Task: estimate the r2SCAN+rVV10 result for chalcopyrite silver aluminum ditelluride.
Answer: density ρ 5.36 g/cm³, formation energy ΔEcp relative to the most competing phases -32 meV/atom and cohesive energy of the solid 3.38 eV/atom

Q: What does RPBE give for the (10-10) surface of Hf2AlN MAX phase (P6_3/mmc, hexagonal)?
A: The ΔE_O (RPBE) is -2.53 eV.